Computed values

r²SCAN with HSE06 band edges predicts that Fe on Al's site in YAl3N4 in Cm (an ordered alloy, on the 2a site with 4 N neighbours at a mean 1.96 Å) (remark: this method missed its lab check on levels) has a zero-phonon line for hole capture in charge state -1 of 2.66 eV, a Franck-Condon shift d$_{FC}$ for capture of a hole by a center of charge -1 of 0.97 eV, an average phonon energy ⟨ħω⟩ for hole trapping at a defect of charge -1 of 42 meV, a lower bound on the HR factor for hole capture at charge -1 of 23.0, a ΔE$_b$ (classical, nonradiative hole capture, q = -1) of 0.73 eV and an emission FWHM at 300 K for hole capture in charge state -1 of 0.58 eV. hybrid DFT (HSE06) predicts that the point defect $\mathrm{Ca_{Si}}$ in ordered Ge$_{0.25}$Si$_{0.75}$ in P$\bar{4}$m2, no. 115 (ordered alloy, host site 2g (neighbors: 2 × Si, 2 × Ge, ⟨d⟩ = 2.38 Å)) (remark: may be too deep; this method missed its lab check on levels) has a zero-phonon energy for electron capture at a centre of charge 0 of 0.52 eV. r²SCAN with HSE06 band edges predicts that Mo on Al's site in GaAl3P4 in P-43m (an ordered alloy) has a zero-phonon line for hole capture in charge state 0 of 1.37 eV, a Franck-Condon shift d$_{FC}$ for capture of a hole by a center of charge 0 of 0.09 eV and an emission FWHM at 300 K for hole capture in charge state 0 of 0.16 eV. hybrid DFT (HSE06) gives interstitial Ta in gamma-InSe in R3m (remark: a lower state may be missing; a charge may not be stable; this method missed its lab check on levels) a zero-phonon energy for electron capture at a centre of charge +3 of 0.93 eV, a lattice relaxation energy for electron capture by the +3 charge state of 0.10 eV, a vertical emission energy for radiative electron capture by the +3 state of 0.83 eV and a free-to-bound emission linewidth at 300 K (electron capture in charge state +3) of 0.17 eV. DD-RSH-CAM gives interstitial Ti in B4C in Cm (remark: a lower state may be missing; this method missed its lab check on levels) a zero-phonon line for hole capture in charge state 0 of 2.05 eV, a Franck-Condon shift d$_{FC}$ for capture of a hole by a center of charge 0 of 0.71 eV, an average phonon energy ⟨ħω⟩ for hole trapping at a defect of charge 0 of 62 meV, a ΔE$_b$ (classical, nonradiative hole capture, q = 0) of 0.64 eV, a PL peak position for radiative hole capture by the 0 charge state of 1.34 eV and an emission FWHM at 300 K for hole capture in charge state 0 of 0.54 eV. hybrid DFT (HSE06) predicts that the point defect $\mathrm{Ta_{Zn}}$ in zinc telluride (ZnTe) has a zero-phonon line for hole capture in charge state 0 of 1.63 eV, a Franck-Condon shift d$_{FC}$ for capture of a hole by a center of charge 0 of 0.24 eV, an average phonon energy ⟨ħω⟩ for hole trapping at a defect of charge 0 of 16 meV, a lower bound on the HR factor for hole capture at charge 0 of 15.4, a ΔE$_b$ (classical, nonradiative hole capture, q = 0) of 2.02 eV and a PL peak position for radiative hole capture by the 0 charge state of 1.39 eV. r²SCAN with HSE06 band edges gives interstitial W in wurtzite GaN in P63mc (remark: a lower state may be missing; an unsure finite-size correction; a charge may not be stable) a zero-phonon energy for electron capture at a centre of charge +3 of 1.80 eV, a lattice relaxation energy for electron capture by the +3 charge state of 1.13 eV and a free-to-bound emission linewidth at 300 K (electron capture in charge state +3) of 0.62 eV. DD-RSH-CAM gives the point defect $\mathrm{Mg_{i}}$ in trigonal LiNbO$_3$ (remark: a lower state may be missing; the guest may have taken a host atom's site; this method missed its lab check on levels) a zero-phonon line for hole capture in charge state +1 of 5.24 eV, a Franck-Condon shift d$_{FC}$ for capture of a hole by a center of charge +1 of 1.03 eV, an average phonon energy ⟨ħω⟩ for hole trapping at a defect of charge +1 of 88 meV, a lower bound on the HR factor for hole capture at charge +1 of 11.7, a ΔE$_b$ (classical, nonradiative hole capture, q = +1) of 4.32 eV and a PL peak position for radiative hole capture by the +1 charge state of 4.21 eV. hybrid DFT (HSE06) gives Sc on Si's site in 4H-SiC in P63mc (on the 2a site with 4 C neighbours at a mean 1.88 Å) (remark: not checked against measurements) a zero-phonon energy for electron capture at a centre of charge 0 of 2.70 eV, a lattice relaxation energy for electron capture by the 0 charge state of 0.49 eV, a ⟨ħω⟩ (e⁻ capture, initial q = 0) of 80 meV, a lower bound on the HR factor for electron capture at charge 0 of 6.1, a classical activation energy for non-radiative electron capture by a centre of charge 0 of 2.49 eV and a vertical emission energy for radiative electron capture by the 0 state of 2.21 eV. DD-RSH-CAM predicts that the point defect $\mathrm{Ta_{i}}$ in bixbyite Dy$_2$O$_3$ (remark: a lower state may be missing; an unsure finite-size correction; a charge may not be stable; this method missed its lab check on levels) has a zero-phonon line for hole capture in charge state +4 of 3.66 eV, a Franck-Condon shift d$_{FC}$ for capture of a hole by a center of charge +4 of 1.19 eV, an average phonon energy ⟨ħω⟩ for hole trapping at a defect of charge +4 of 67 meV, a lower bound on the HR factor for hole capture at charge +4 of 17.7, a ΔE$_b$ (classical, nonradiative hole capture, q = +4) of 1.29 eV and a PL peak position for radiative hole capture by the +4 charge state of 2.48 eV. hybrid DFT (HSE06) gives the point defect $\mathrm{W_{Al}}$ in ordered Ga$_{0.125}$Al$_{0.875}$N in Cm, no. 8 (ordered-alloy cell, site 4b, N coordination number 4, mean interatomic distance to these N atoms 1.89 Å) a zero-phonon energy for electron capture at a centre of charge +2 of 3.00 eV, a lattice relaxation energy for electron capture by the +2 charge state of 0.76 eV, a ⟨ħω⟩ (e⁻ capture, initial q = +2) of 93 meV, a lower bound on the HR factor for electron capture at charge +2 of 8.1, a classical activation energy for non-radiative electron capture by a centre of charge +2 of 1.67 eV and a vertical emission energy for radiative electron capture by the +2 state of 2.25 eV. r²SCAN with HSE06 band edges predicts that the point defect $\mathrm{W_{i}}$ in gallium arsenide (GaAs) (remark: a lower state may be missing) has a zero-phonon line for hole capture in charge state 0 of 0.83 eV, a Franck-Condon shift d$_{FC}$ for capture of a hole by a center of charge 0 of 0.19 eV, an average phonon energy ⟨ħω⟩ for hole trapping at a defect of charge 0 of 20 meV, a lower bound on the HR factor for hole capture at charge 0 of 9.3, a ΔE$_b$ (classical, nonradiative hole capture, q = 0) of 0.56 eV and an emission FWHM at 300 K for hole capture in charge state 0 of 0.24 eV. hybrid DFT (HSE06) predicts that the point defect $\mathrm{Al_{i}}$ in beta-Si$_3$N$_4$ (remark: a lower state may be missing; the guest may have taken a host atom's site; this method missed its lab check on levels) has a zero-phonon line for hole capture in charge state 0 of 3.11 eV, a Franck-Condon shift d$_{FC}$ for capture of a hole by a center of charge 0 of 1.03 eV, an average phonon energy ⟨ħω⟩ for hole trapping at a defect of charge 0 of 53 meV, a lower bound on the HR factor for hole capture at charge 0 of 19.3, a ΔE$_b$ (classical, nonradiative hole capture, q = 0) of 1.04 eV and a PL peak position for radiative hole capture by the 0 charge state of 2.08 eV. hybrid DFT (HSE06) gives the point defect $\mathrm{Ag_{Zr}}$ in zirconium oxide (ZrO$_2$) in Pca2$_1$, no. 29 a zero-phonon energy for electron capture at a centre of charge -2 of 2.85 eV, a lattice relaxation energy for electron capture by the -2 charge state of 1.09 eV, a ⟨ħω⟩ (e⁻ capture, initial q = -2) of 65 meV, a lower bound on the HR factor for electron capture at charge -2 of 16.7, a classical activation energy for non-radiative electron capture by a centre of charge -2 of 0.72 eV and a vertical emission energy for radiative electron capture by the -2 state of 1.77 eV. DD-RSH-CAM gives the point defect $\mathrm{K_{W}}$ in 2H-WSe$_2$ in P6$_3$/mmc, no. 194 a zero-phonon line for hole capture in charge state -2 of 0.87 eV, a Franck-Condon shift d$_{FC}$ for capture of a hole by a center of charge -2 of 0.06 eV, a PL peak position for radiative hole capture by the -2 charge state of 0.81 eV and an emission FWHM at 300 K for hole capture in charge state -2 of 0.13 eV. r²SCAN with HSE06 band edges gives the point defect $\mathrm{Si_{Pb}}$ in lead zirconium titanium oxide (Pb$_2$ZrTiO$_6$) in R3m, no. 160 (Wyckoff 3a site, 9-fold coordinated by O, mean neighbour distance 2.77 Å) a zero-phonon line for hole capture in charge state 0 of 2.35 eV, a Franck-Condon shift d$_{FC}$ for capture of a hole by a center of charge 0 of 1.08 eV, an average phonon energy ⟨ħω⟩ for hole trapping at a defect of charge 0 of 67 meV, a lower bound on the HR factor for hole capture at charge 0 of 16.2, a ΔE$_b$ (classical, nonradiative hole capture, q = 0) of 0.37 eV and an emission FWHM at 300 K for hole capture in charge state 0 of 0.68 eV. hybrid DFT (HSE06) predicts that the point defect $\mathrm{B_{O}}$ in α-Al$_2$O$_3$ has a zero-phonon line for hole capture in charge state +1 of 4.27 eV, a Franck-Condon shift d$_{FC}$ for capture of a hole by a center of charge +1 of 1.55 eV, an average phonon energy ⟨ħω⟩ for hole trapping at a defect of charge +1 of 92 meV, a lower bound on the HR factor for hole capture at charge +1 of 16.9, a ΔE$_b$ (classical, nonradiative hole capture, q = +1) of 1.19 eV and a PL peak position for radiative hole capture by the +1 charge state of 2.72 eV. r²SCAN+rVV10 with HSE06 band edges gives the point defect $\mathrm{Cr_{Al}}$ in ordered In$_{0.75}$Al$_{0.25}$As in P$\bar{4}$3m, no. 215 (ordered phase of the alloy) (remark: this method missed its lab check on levels) a zero-phonon energy for electron capture at a centre of charge +1 of 0.62 eV. r²SCAN+rVV10 with HSE06 band edges gives C on Te's site in rhombohedral Bi2Te3 in R-3m (on the 6c site with 3 Bi + 2 Te neighbours at a mean 3.36 Å) (remark: this method missed its lab check on levels) a zero-phonon line for hole capture in charge state -2 of 0.42 eV, a Franck-Condon shift d$_{FC}$ for capture of a hole by a center of charge -2 of 0.26 eV, an average phonon energy ⟨ħω⟩ for hole trapping at a defect of charge -2 of 15 meV, a lower bound on the HR factor for hole capture at charge -2 of 18.0 and a ΔE$_b$ (classical, nonradiative hole capture, q = -2) of 0.03 eV. r²SCAN+rVV10 with HSE06 band edges predicts that the point defect $\mathrm{As_{i}}$ in tungstenite (WS$_2$) in P6$_3$/mmc, no. 194 (remark: a lower state may be missing) has a zero-phonon energy for electron capture at a centre of charge +1 of 0.88 eV, a lattice relaxation energy for electron capture by the +1 charge state of 0.21 eV and a free-to-bound emission linewidth at 300 K (electron capture in charge state +1) of 0.25 eV. r²SCAN with HSE06 band edges predicts that the point defect $\mathrm{W_{i}}$ in indium nitride (InN) (remark: an unsure finite-size correction; a lower state may be missing; this method missed its lab check on levels) has a zero-phonon line for hole capture in charge state +4 of 0.44 eV, a Franck-Condon shift d$_{FC}$ for capture of a hole by a center of charge +4 of 0.58 eV, an average phonon energy ⟨ħω⟩ for hole trapping at a defect of charge +4 of 34 meV, a lower bound on the HR factor for hole capture at charge +4 of 16.9 and a ΔE$_b$ (classical, nonradiative hole capture, q = +4) of 0.01 eV. DD-RSH-CAM gives the point defect $\mathrm{W_{Zr}}$ in ordered Hf$_{0.5}$Zr$_{0.5}$O$_2$ in P2$_1$, no. 4 (ordered phase of the alloy) a zero-phonon line for hole capture in charge state +1 of 3.58 eV, a Franck-Condon shift d$_{FC}$ for capture of a hole by a center of charge +1 of 1.04 eV, an average phonon energy ⟨ħω⟩ for hole trapping at a defect of charge +1 of 77 meV, a lower bound on the HR factor for hole capture at charge +1 of 13.6, a ΔE$_b$ (classical, nonradiative hole capture, q = +1) of 1.54 eV and a PL peak position for radiative hole capture by the +1 charge state of 2.54 eV. r²SCAN with HSE06 band edges gives interstitial As in CaF2 in Fm-3m (remark: a lower state may be missing) a zero-phonon line for hole capture in charge state +1 of 4.72 eV, a Franck-Condon shift d$_{FC}$ for capture of a hole by a center of charge +1 of 2.66 eV, an average phonon energy ⟨ħω⟩ for hole trapping at a defect of charge +1 of 36 meV, a lower bound on the HR factor for hole capture at charge +1 of 74.7, a ΔE$_b$ (classical, nonradiative hole capture, q = +1) of 0.40 eV and an emission FWHM at 300 K for hole capture in charge state +1 of 0.94 eV. r²SCAN+rVV10 with HSE06 band edges gives the point defect $\mathrm{Al_{Mo}}$ in hexagonal MoTe$_2$ (remark: a charge may not be stable; this method missed its lab check on levels) a zero-phonon energy for electron capture at a centre of charge 0 of 0.70 eV, a lattice relaxation energy for electron capture by the 0 charge state of 0.18 eV, a ⟨ħω⟩ (e⁻ capture, initial q = 0) of 16 meV, a lower bound on the HR factor for electron capture at charge 0 of 11.0, a classical activation energy for non-radiative electron capture by a centre of charge 0 of 0.38 eV and a free-to-bound emission linewidth at 300 K (electron capture in charge state 0) of 0.23 eV.